Computed values

crystal, space group, system, theory, remark, result
clean α-Al2O3(0001), -, "C atom (bonded to H and 2 C; C-C 1.40 to 1.41 Å; one of 2 alike) of intact adsorbed ZrCp(NMe2)3, areal coverage of 0.73 per square nanometer", r2SCAN+rVV10, "partly dissociated, with a bond stretched by over 18%; at best metastable, as a reacted form is lower", d_C-H 1.08 Å; height relative to the topmost heavy atom of the surface before adsorption 2.7 Å
hydrolytic cleavage of the silicon–nitrogen bond of the SiCN model compound Si(NH2)3-NHSi(CH3)3 facilitated by aqueous H3PO4, -, "3 additional explicit waters, etchant concentration 1 mol/L, associative mechanism, alternative to the lowest-energy path located", r2SCAN-D4/SMD//B3LYP-D4, this method missed its lab check; ωB97M-V's Si-N barriers are far below those from measured etch rates, Gibbs free energy of activation ΔG‡ at 25 °C for the greatest climb from the reactants or any previously reached minimum 91.7 kJ/mol
interstitial O at the coincidence interface of Si-terminated CoSi2(111) with two sheets of graphene, -, "1 solute per 1.10 nm², 3:7 surface-cell coincidence, twist 10.9°, graphene strain 0.1% and 0.1%", RPBE+D4, "not checked against measurements; an idealized interface, with no sites tried inside the graphene", ground-state-site segregation energy from an interstitial site in bulk CoSi2 (negative if energetically favourable) -1.86 eV
otherwise H-passivated 4H-SiC(000-1) surface with bilayer-high steps, -, "reaction SiH2Cl* + H* → SiH2* + HCl(g) (elimination from an adsorbed fragment; the group's Cl leaves with the other site's H, and its Si atom bonds to that site) at an atom of a step's edge and the lower terrace's nearest (Si-SiH2Cl and C-H), periodic surface cell, 2.62 nm²", transition-state theory on r2SCAN+rVV10, not checked against measurements, log10 of k in 1/s for the activated step at a temperature of 1100 °C 2.5; log10 of k in 1/s for the activated step at a temperature of 1350 °C 4.1; log10 of k in 1/s for the activated step at a temperature of 1600 °C 5.4
"SiH3SiH2SiH2* → SiH3SiH2* + SiH2* step on the Si-terminated IrSi(011) surface, indexed with b < a < c", -, -, RPBE//rev-vdW-DF2, not checked against measurements; an adsorbate has partly split, reaction energy with each species adsorbed separately -1.08 eV
bare monoclinic ZrO2(-111), -, "surface Zr atom (bonded to 6 O, and to N of the adsorbate; 0.8 Å below the adsorbate-free surface's top heavy atom) beside intact adsorbed SiMe3(NMe2), coverage 0.75 per nm²", r2SCAN on r2SCAN+rVV10 geometries, -, Zr Bader charge (ground state) 2.64 e; Bader charge of Zr with the core hole (hole charge included) 2.67 e
"a single Co adatom on Si(100)-(2×1), with one Cl on each dimer atom", -, -, rev-vdW-DF2, "the same calculation in r2SCAN+rVV10 missed its lab check on barriers; it lies within the top layers, so is no ordinary adatom; functionals disagree on its spin", activation energy for adatom hopping along the easiest direction 1.432 eV
polar orthorhombic (Pca21) ZrO2 with Ca on 3.12% of the cation sites and Ta on 6.25% of the cation sites, -, "stress-free, one quasi-random Zr29Ta2CaO64 cell, single domain, axis 1 the long one and 3 along the polarization as counted from fluorite", DFT-r2SCAN, not checked against measurements, second-order elastic constant C44 84 GPa; second-order elastic constant C55 81 GPa; second-order elastic constant C66 119 GPa
the gas-phase reaction Mo(NEt2)6 → MoH(NEt2)5 + EtN=CHMe, -, -, ωB97M(2)//PBE0-D3(BJ), "not checked against measurements; a species has a lower, rearranged form", ΔH(298 K) of reaction 125.1 kJ/mol
gas-phase reaction Cu(nacnac)(CO) → Cu(nacnac) + CO, -, "nacnac: N,N'-dimethyl-2,4-pentanediiminato", PBE0-D3(BJ), -, initial-state Cu-C bond length for the ligand that is lost 1.768 Å; summed Wiberg-Mayer bond order to the departing ligand 0.74; inverse compliance constant of the breaking bond 272 N/m; Bader charge of the leaving ligand in the reactant -0.17 e; ΔE_elec for dissociation into unrelaxed fragments 181 kJ/mol
HfO2 (polar orthorhombic Pca2₁) doped with Nd on 6.25% of the cation sublattice and charge-balanced by vacancies on 1.56% of O sites, -, "(111) growth plane, 0% biaxial strain, disorder represented by a single quasi-random Hf30Nd2O63 supercell", r2SCAN+rVV10, -, density ρ 10.243 g/cm3; ω_eff of the polar phonons 299 cm⁻¹
hafnium monosilicide (HfSi), Pnma, Hf-rich by 0.2 at.%, r2SCAN + dilute-defect thermodynamics, this method missed its lab check on diffusion in compounds, "Ea^eff (V_Si, a axis, 300 °C), formation + migration 3.79 eV; apparent a-axis diffusion activation energy at 300 °C, Hf antisite–vacancy complex mechanism, formation plus migration 3.54 eV; total effective diffusion barrier (formation + migration) for Si_i along [100] at 300 °C 8.02 eV"